Simulation summary

Cl2 F4 Ga1 Tl1 (C2/m) | r2SCAN+D3(BJ)-ATM (remark: doubtful) | m_h* (harmonic average over directions): 1.293 m₀
Ca1 K1 O4 Rb1 Sn1 (P2/m) | DFT-PBEsol (remark: doubtful) | m_h* (harmonic average over directions): 1.295 m₀
In1 Lu1 O8 Sb2 (Cm) | DFT-PBEsol (remark: doubtful) | m_h* (harmonic average over directions): 7.105 m₀
NaLiTe (P42/mmc) | DFT (LDA) | m_h* (harmonic average over directions): 0.549 m₀
ordered Cs1.5Rb0.5AuP (Pm) | vdW-DF-cx | m_h* (harmonic average over directions): 0.940 m₀
BaPdF6 (Fm-3m) | LDA (VWN) | m_h* (harmonic average over directions): 6.301 m₀
ordered Cs0.5Rb0.5BiS2 (C2) | DFT (r2SCAN) (remark: doubtful) | m_h* (harmonic average over directions): 5.321 m₀
Au3TaSSe3 (R3m) | r2SCAN+D3(BJ)-ATM | m_h* (harmonic average over directions): 0.446 m₀
Cl6 Pd1 Ra1 (R-3m) | DFT (r2SCAN) | m_h* (harmonic average over directions): 1.597 m₀
In1 S3 (P1) | rVV10 | m_h* (harmonic average over directions): 1.333 m₀ | G_Hill: 8.34 GPa | Hill Young's modulus E_H: 22.19 GPa | maximum zone-centre phonon frequency ω_max of the modelled cell: 423.4 cm⁻¹ | Hill-averaged Poisson ratio: 0.330
Be1 P4 Si2 Zn1 (I-4) | DFT (r2SCAN) | m_h* (harmonic average over directions): 0.318 m₀ | G_Hill: 67.37 GPa | Hill Young's modulus E_H: 164.0 GPa | elastic stiffness coefficient c11: 160.5 GPa | elastic stiffness coefficient c12: 61.44 GPa | elastic stiffness coefficient c13: 65.39 GPa
KTlO2 (P-3m1) | rMGGAC | m_h* (harmonic average over directions): 1.250 m₀